{"compound": "NiAs-type zirconium monotelluride", "space_group": "P6_3/mmc", "method": "PET-OMat-S (machine-learned potential)", "Voigt–Reuss–Hill shear modulus [GPa]": 60.82, "isotropic Young's modulus in the Voigt–Reuss–Hill (VRH) scheme [GPa]": 150.9, "elastic stiffness coefficient c11 [GPa]": 145.8, "elastic stiffness coefficient c12 [GPa]": 42.61, "elastic stiffness coefficient c13 [GPa]": 87.11, "elastic stiffness coefficient c33 [GPa]": 177.1}
{"compound": "ordered SiTe1.5S0.5", "space_group": "P1", "method": "rev-vdW-DF2", "Voigt–Reuss–Hill shear modulus [GPa]": 6.63, "isotropic Young's modulus in the Voigt–Reuss–Hill (VRH) scheme [GPa]": 17.03, "Voigt-Reuss-Hill Poisson ratio ν_VRH": 0.285}
{"compound": "Au4Cu", "space_group": "I4/mmm", "method": "PET-MAD-S 1.6 (machine-learned potential)", "Voigt–Reuss–Hill shear modulus [GPa]": 27.44, "isotropic Young's modulus in the Voigt–Reuss–Hill (VRH) scheme [GPa]": 76.64, "Voigt-Reuss-Hill Poisson ratio ν_VRH": 0.397, "speed of sound (longitudinal, polycrystalline) [km/s]": 3.061, "transverse elastic wave velocity in the polycrystal [km/s]": 1.267, "Debye temperature ΘD from the average sound velocity [K]": 167.5}
{"compound": "WFePt2", "space_group": "P4/mmm", "method": "MACE-MPA-0 (machine-learned potential)", "Voigt–Reuss–Hill shear modulus [GPa]": 127.3, "isotropic Young's modulus in the Voigt–Reuss–Hill (VRH) scheme [GPa]": 328.8, "elastic stiffness coefficient c11 [GPa]": 460.8, "elastic stiffness coefficient c12 [GPa]": 154.3, "elastic stiffness coefficient c13 [GPa]": 176.4, "elastic stiffness coefficient c33 [GPa]": 427.1}
{"compound": "NiZn2Al6", "space_group": "P-62m", "method": "MACE-MPA-0 (machine-learned potential)", "Voigt–Reuss–Hill shear modulus [GPa]": 25.44, "isotropic Young's modulus in the Voigt–Reuss–Hill (VRH) scheme [GPa]": 68.77, "elastic stiffness coefficient c11 [GPa]": 131.6, "elastic stiffness coefficient c12 [GPa]": 58.98, "elastic stiffness coefficient c13 [GPa]": 68.72, "elastic stiffness coefficient c33 [GPa]": 74.32}
{"compound": "Y4Zn4AlPb", "space_group": "P4/m", "method": "PET-OMat-S (machine-learned potential)", "Voigt–Reuss–Hill shear modulus [GPa]": 32.77, "isotropic Young's modulus in the Voigt–Reuss–Hill (VRH) scheme [GPa]": 83.59, "frequency of the highest optical mode at Γ in the computed cell [cm⁻¹]": 219.3, "enthalpy of mixing ΔH_mix from the P4/mbm end members Y2Zn2Pb and Y2Zn2Al [meV/atom]": -7.772, "Voigt-Reuss-Hill Poisson ratio ν_VRH": 0.276, "speed of sound (longitudinal, polycrystalline) [km/s]": 4.117}
{"compound": "TiSi2C3", "space_group": "Imm2", "method": "PET-OMat-S+D3(BJ) (machine-learned potential)", "Voigt–Reuss–Hill shear modulus [GPa]": 87.43, "isotropic Young's modulus in the Voigt–Reuss–Hill (VRH) scheme [GPa]": 228.2, "Voigt-Reuss-Hill Poisson ratio ν_VRH": 0.305, "speed of sound (longitudinal, polycrystalline) [km/s]": 9.487, "transverse elastic wave velocity in the polycrystal [km/s]": 5.025, "Debye temperature ΘD from the average sound velocity [K]": 747.5}
{"compound": "ordered Cd0.2Zn0.8S0.4Se0.6", "space_group": "Imm2", "method": "PET-OMat-S (machine-learned potential)", "Voigt–Reuss–Hill shear modulus [GPa]": 25.94, "isotropic Young's modulus in the Voigt–Reuss–Hill (VRH) scheme [GPa]": 67.63, "Voigt-Reuss-Hill Poisson ratio ν_VRH": 0.303, "speed of sound (longitudinal, polycrystalline) [km/s]": 4.377, "transverse elastic wave velocity in the polycrystal [km/s]": 2.325, "Debye temperature ΘD from the average sound velocity [K]": 270.6}
{"compound": "Ba3ZnNi2O6", "space_group": "C2", "method": "PBEsol", "Voigt–Reuss–Hill shear modulus [GPa]": 32.41, "isotropic Young's modulus in the Voigt–Reuss–Hill (VRH) scheme [GPa]": 87.24, "frequency of the highest optical mode at Γ in the computed cell [cm⁻¹]": 601.3, "maximum local spin moment [Bohr magnetons]": 1.358, "enthalpy of mixing ΔH_mix from the P3121 end members BaZnO2 and BaNiO2 [meV/atom]": 18.62, "Voigt-Reuss-Hill Poisson ratio ν_VRH": 0.346}
{"compound": "In3Bi3Se8", "space_group": "R-3m", "method": "PET-OMAD-S (machine-learned potential)", "Voigt–Reuss–Hill shear modulus [GPa]": 10.91, "isotropic Young's modulus in the Voigt–Reuss–Hill (VRH) scheme [GPa]": 30.41, "elastic stiffness coefficient c11 [GPa]": 67.02, "elastic stiffness coefficient c12 [GPa]": 43.11, "elastic stiffness coefficient c13 [GPa]": 39.90, "elastic stiffness coefficient c33 [GPa]": 53.44}
{"compound": "ZrPd3", "space_group": "I4/mmm", "method": "PET-OMat-S (machine-learned potential)", "Voigt–Reuss–Hill shear modulus [GPa]": 64.58, "isotropic Young's modulus in the Voigt–Reuss–Hill (VRH) scheme [GPa]": 171.0, "elastic stiffness coefficient c11 [GPa]": 216.9, "elastic stiffness coefficient c12 [GPa]": 131.7, "elastic stiffness coefficient c13 [GPa]": 135.0, "elastic stiffness coefficient c33 [GPa]": 219.4}
{"compound": "SnGeSiO6", "space_group": "P312", "method": "MACE-MPA-0 (machine-learned potential)", "Voigt–Reuss–Hill shear modulus [GPa]": 124.7, "isotropic Young's modulus in the Voigt–Reuss–Hill (VRH) scheme [GPa]": 312.7, "elastic stiffness coefficient c11 [GPa]": 414.6, "elastic stiffness coefficient c12 [GPa]": 144.8, "elastic stiffness coefficient c13 [GPa]": 124.9, "elastic stiffness coefficient c33 [GPa]": 310.6}
{"compound": "Rb2PdPtO4", "space_group": "Amm2", "method": "SevenNet-l3i5 (machine-learned potential)", "Voigt–Reuss–Hill shear modulus [GPa]": 10.67, "isotropic Young's modulus in the Voigt–Reuss–Hill (VRH) scheme [GPa]": 28.06, "Voigt-Reuss-Hill Poisson ratio ν_VRH": 0.314, "speed of sound (longitudinal, polycrystalline) [km/s]": 2.853, "transverse elastic wave velocity in the polycrystal [km/s]": 1.484, "Debye temperature ΘD from the average sound velocity [K]": 173.9}
{"compound": "Cs3RbPd2H4", "space_group": "Amm2", "method": "r2SCAN", "Voigt–Reuss–Hill shear modulus [GPa]": 5.52, "isotropic Young's modulus in the Voigt–Reuss–Hill (VRH) scheme [GPa]": 14.70, "enthalpy of mixing ΔH_mix from the I4/mmm end members Cs2PdH2 and Rb2PdH2 [meV/atom]": 4.934, "Voigt-Reuss-Hill Poisson ratio ν_VRH": 0.331, "speed of sound (longitudinal, polycrystalline) [km/s]": 2.225, "transverse elastic wave velocity in the polycrystal [km/s]": 1.117}
{"compound": "ordered Ta0.5Nb0.5W2Mo", "space_group": "P-4m2", "method": "SevenNet-l3i5 (machine-learned potential)", "Voigt–Reuss–Hill shear modulus [GPa]": 59.70, "isotropic Young's modulus in the Voigt–Reuss–Hill (VRH) scheme [GPa]": 166.9, "elastic stiffness coefficient c11 [GPa]": 351.3, "elastic stiffness coefficient c12 [GPa]": 231.9, "elastic stiffness coefficient c13 [GPa]": 231.9, "elastic stiffness coefficient c33 [GPa]": 350.5}
{"compound": "LaBiO2Te", "space_group": "Fmm2", "method": "PBEsol", "Voigt–Reuss–Hill shear modulus [GPa]": 34.96, "isotropic Young's modulus in the Voigt–Reuss–Hill (VRH) scheme [GPa]": 90.61, "Voigt-Reuss-Hill Poisson ratio ν_VRH": 0.296, "speed of sound (longitudinal, polycrystalline) [km/s]": 3.842, "transverse elastic wave velocity in the polycrystal [km/s]": 2.069, "Debye temperature ΘD from the average sound velocity [K]": 250.7}
{"compound": "CoPt2Cu", "space_group": "R3m", "method": "PET-OMat-S (machine-learned potential)", "Voigt–Reuss–Hill shear modulus [GPa]": 80.72, "isotropic Young's modulus in the Voigt–Reuss–Hill (VRH) scheme [GPa]": 213.4, "elastic stiffness coefficient c11 [GPa]": 358.7, "elastic stiffness coefficient c12 [GPa]": 146.2, "elastic stiffness coefficient c13 [GPa]": 125.0, "elastic stiffness coefficient c33 [GPa]": 297.1}
{"compound": "Mn3Ge2", "space_group": "R-3m", "method": "PET-OMat-S (machine-learned potential)", "Voigt–Reuss–Hill shear modulus [GPa]": 71.88, "isotropic Young's modulus in the Voigt–Reuss–Hill (VRH) scheme [GPa]": 174.5, "elastic stiffness coefficient c11 [GPa]": 243.4, "elastic stiffness coefficient c12 [GPa]": 89.32, "elastic stiffness coefficient c13 [GPa]": 16.28, "elastic stiffness coefficient c33 [GPa]": 202.3}
{"compound": "Rb2MgFeH6", "space_group": "P-3m1", "method": "SG4", "Voigt–Reuss–Hill shear modulus [GPa]": 13.71, "isotropic Young's modulus in the Voigt–Reuss–Hill (VRH) scheme [GPa]": 33.91, "elastic stiffness coefficient c11 [GPa]": 37.01, "elastic stiffness coefficient c12 [GPa]": 12.66, "elastic stiffness coefficient c13 [GPa]": -1.72, "elastic stiffness coefficient c33 [GPa]": 114.6}
{"compound": "cadmium silicon phosphide chalcopyrite", "method": "r2SCAN", "Voigt–Reuss–Hill shear modulus [GPa]": 43.02, "isotropic Young's modulus in the Voigt–Reuss–Hill (VRH) scheme [GPa]": 110.2, "elastic stiffness coefficient c11 [GPa]": 128.0, "elastic stiffness coefficient c12 [GPa]": 58.96, "elastic stiffness coefficient c13 [GPa]": 67.21, "elastic stiffness coefficient c33 [GPa]": 110.4}
{"compound": "ordered In0.4Ga0.6P0.2Sb0.8", "space_group": "R3m", "method": "PET-OMat-S (machine-learned potential)", "Voigt–Reuss–Hill shear modulus [GPa]": 22.52, "isotropic Young's modulus in the Voigt–Reuss–Hill (VRH) scheme [GPa]": 57.41, "elastic stiffness coefficient c11 [GPa]": 73.47, "elastic stiffness coefficient c12 [GPa]": 27.54, "elastic stiffness coefficient c13 [GPa]": 22.98, "elastic stiffness coefficient c33 [GPa]": 88.91}
{"compound": "RbLi2AcSb2", "space_group": "C2/m", "method": "r2SCAN", "Voigt–Reuss–Hill shear modulus [GPa]": 20.42, "isotropic Young's modulus in the Voigt–Reuss–Hill (VRH) scheme [GPa]": 48.39, "Voigt-Reuss-Hill Poisson ratio ν_VRH": 0.185, "speed of sound (longitudinal, polycrystalline) [km/s]": 3.286, "transverse elastic wave velocity in the polycrystal [km/s]": 2.044, "Debye temperature ΘD from the average sound velocity [K]": 210.7}
{"compound": "Y2HfZrZn12", "space_group": "P-6m2", "method": "PET-OMat-S (machine-learned potential)", "Voigt–Reuss–Hill shear modulus [GPa]": 16.97, "isotropic Young's modulus in the Voigt–Reuss–Hill (VRH) scheme [GPa]": 47.70, "elastic stiffness coefficient c11 [GPa]": 95.72, "elastic stiffness coefficient c12 [GPa]": 85.59, "elastic stiffness coefficient c13 [GPa]": 61.61, "elastic stiffness coefficient c33 [GPa]": 149.8}
{"compound": "Sr3CaN2H2", "space_group": "R-3m", "method": "PBEsol", "Voigt–Reuss–Hill shear modulus [GPa]": 36.28, "isotropic Young's modulus in the Voigt–Reuss–Hill (VRH) scheme [GPa]": 87.57, "enthalpy of mixing ΔH_mix from the Fd-3m end members Sr2NH and Ca2NH [meV/atom]": 13.71, "Voigt-Reuss-Hill Poisson ratio ν_VRH": 0.207, "speed of sound (longitudinal, polycrystalline) [km/s]": 5.090, "transverse elastic wave velocity in the polycrystal [km/s]": 3.095}